CdSrSbBr (R-3m) by M06 -> calculated widest gap near the Fermi level 1.546 eV, calculated gap between filled and empty levels 1.546 eV
MnLu2Se4 spinel, sulfur replacing selenium (SSe), 12.5% S by GGA-PBEsol -> lattice constant a 11.19 Å, mean distance from the doped site to its 4 nearest neighbours 2.605 Å, change in volume per atom -1.769 %
Sn2Ir (Fm-3m) by PET-OMat-S (machine-learned potential) -> formation energy -0.29 eV/atom
Pd3NiSi4 (Pm) by PET-OMat-S (machine-learned potential) -> bulk modulus 147 GPa